Calculated properties

3R-MoSe2, -3% biaxial strain parallel to (0001) by DFT (LDA) -> cell volume per atom 19 Å³/atom
Ag2I3 (R-3c) by DFT-PBEsol -> cell volume per atom 30 Å³/atom